With r²SCAN+rVV10, we obtain for Fm-3m Au(111) on P63mc AlN(10-10) a shortest film–substrate distance of 2.17 Å and an interfacial dipole shift of 0.788 eV.
Calculations on Fm-3m Al(110) on Fm-3m CsF(110), fit 4 with r²SCAN+rVV10 yield a shortest film–substrate distance of 1.78 Å and an interfacial dipole shift of 3.61 eV.
With r²SCAN+rVV10, we obtain for SnS2(0001) covered by CoPt(001) a shortest film–substrate distance of 2.15 Å and an interfacial dipole shift of -1.15 eV.
With r²SCAN+rVV10, we obtain for CaCN2(01-12) covered by NbAs2(10-1) a shortest film–substrate distance of 2.60 Å and an interfacial dipole shift of 1.02 eV.
Calculations on BaWO4(001) covered by FeB(001) with r²SCAN+rVV10 yield a shortest film–substrate distance of 1.95 Å and an interfacial dipole shift of 1.13 eV.
Calculations on SrCaGe(001) covered by SmRh(111) with r²SCAN+rVV10 yield a shortest film–substrate distance of 2.40 Å and an interfacial dipole shift of 1.43 eV.
With r²SCAN+rVV10, we obtain for MgMoO4(110) covered by Al(100) a shortest film–substrate distance of 1.91 Å and an interfacial dipole shift of 1.02 eV.
Calculations on Sr2GeSe4(010) covered by Ag(111) with r²SCAN+rVV10 yield a shortest film–substrate distance of 2.70 Å and an interfacial dipole shift of 1.23 eV.
Calculations on CaSc2O4(001) covered by Nb(110) with r²SCAN+rVV10 yield a shortest film–substrate distance of 2.01 Å and an interfacial dipole shift of 2.06 eV.
Calculations on HgCdO2(11-1) covered by Au(110) with r²SCAN+rVV10 yield a shortest film–substrate distance of 2.29 Å and an interfacial dipole shift of 0.529 eV.
With r²SCAN+rVV10, we obtain for Fm-3m Cu(100) on Cmce FeSi2(010) a shortest film–substrate distance of 2.19 Å and an interfacial dipole shift of -0.166 eV.
With r²SCAN+rVV10, we obtain for Fd-3m C(110) on R3m InSe(0001) a shortest film–substrate distance of 3.11 Å.
Calculations on GaSe(0001) (P6_3/mmc) covered by TaB2(0001), coincidence cell 2 with r²SCAN+rVV10 yield a shortest film–substrate distance of 2.52 Å and an interfacial dipole shift of -0.0598 eV.
With r²SCAN+rVV10, we obtain for GdGaO3(110) covered by AlTi4N3(0001) a shortest film–substrate distance of 2.01 Å and an interfacial dipole shift of 0.741 eV.
Calculations on MgO2H2(0001) covered by 4H SiC(0001)A with r²SCAN+rVV10 yield a shortest film–substrate distance of 2.45 Å.
With r²SCAN+rVV10, we obtain for Ca3SiO(100) covered by MoSi2(001), coincidence cell 2 a shortest film–substrate distance of 2.46 Å and an interfacial dipole shift of 2.74 eV.
With r²SCAN+rVV10, we obtain for Fddd TiGe2(010) on C2/m Ga4GeO8(20-1) a shortest film–substrate distance of 2.04 Å and an interfacial dipole shift of -1.16 eV.
Calculations on BeS(110) covered by V6C5(10-12) with r²SCAN+rVV10 yield a shortest film–substrate distance of 1.83 Å and an interfacial dipole shift of -1.02 eV.
With r²SCAN+rVV10, we obtain for Zn2SnO4(100) [spinel (110)] covered by Cu(110) a shortest film–substrate distance of 1.82 Å and an interfacial dipole shift of -0.244 eV.
Calculations on InAs(110) covered by Ga(111) with r²SCAN+rVV10 yield a shortest film–substrate distance of 2.43 Å and an interfacial dipole shift of -0.359 eV.
Calculations on CaGeN2(101) covered by Ta4AlC3(0001) with r²SCAN+rVV10 yield a shortest film–substrate distance of 2.06 Å and an interfacial dipole shift of 3.27 eV.
Calculations on ScNbO4(110) covered by Cu(110), coincidence cell 3 with r²SCAN+rVV10 yield a shortest film–substrate distance of 1.92 Å and an interfacial dipole shift of 0.837 eV.
With r²SCAN+rVV10, we obtain for Li2AgSb(100) covered by Ag(100) a shortest film–substrate distance of 2.60 Å and an interfacial dipole shift of 1.06 eV.
Calculations on RbH(100) covered by ZrB2(10-11) with r²SCAN+rVV10 yield a shortest film–substrate distance of 2.05 Å and an interfacial dipole shift of 3.36 eV.
With r²SCAN+rVV10, we obtain for P21/c MoO2(100) on P-4m2 CdZnTe2(100) [zincblende (110)] a shortest film–substrate distance of 2.24 Å and an interfacial dipole shift of 0.0426 eV.
With r²SCAN+rVV10, we obtain for rhombohedral Ga2O3(0001) covered by PtTe(0001) a shortest film–substrate distance of 2.91 Å and an interfacial dipole shift of -0.792 eV.
With r²SCAN+rVV10, we obtain for K3P(10-10) covered by Ta5Si3(101) a shortest film–substrate distance of 2.37 Å and an interfacial dipole shift of 2.69 eV.
With r²SCAN+rVV10, we obtain for SrTe(100) covered by Al(110), coincidence cell 2 a shortest film–substrate distance of 2.89 Å and an interfacial dipole shift of 1.02 eV.
With r²SCAN+rVV10, we obtain for Pm-3m HoHg(110) on P4/mbm RbAlF4(100), fit 4 a shortest film–substrate distance of 2.22 Å and an interfacial dipole shift of 2.02 eV.
With r²SCAN+rVV10, we obtain for Zr2N2S(0001) covered by Ag(111) a shortest film–substrate distance of 2.36 Å and an interfacial dipole shift of 0.487 eV.
Calculations on LaAsTe(001) covered by Pt(110) with r²SCAN+rVV10 yield a shortest film–substrate distance of 2.56 Å and an interfacial dipole shift of 1.67 eV.
Calculations on Fm-3m TiN(100) on R-3 CaMgC2O6(21-34) with r²SCAN+rVV10 yield a shortest film–substrate distance of 2.13 Å and an interfacial dipole shift of 0.126 eV.